Calculations on a P atom (bonded to 3 O and C) of intact adsorbed BuPO3H2 on amorphous SiO2 with 4.1 F per nm² (coverage 0.69 per nm²) with r2SCAN ΔSCF on r2SCAN+rVV10 geometries (remark: not checked against measurements; one small patch, and a learned potential made the glass; the surface is metastable, as it has a lower form) yield a core-level P 2p3/2 binding-energy shift (relative to P bonded to 3 O and C in gaseous BuPO3H2) of 1.67 eV, an initial-state part of the P 2p3/2 shift (relative to P bonded to 3 O and C in gaseous BuPO3H2) of 2.59 eV and a final-state (screening) part of the P 2p3/2 shift (relative to P bonded to 3 O and C in gaseous BuPO3H2) of -0.92 eV.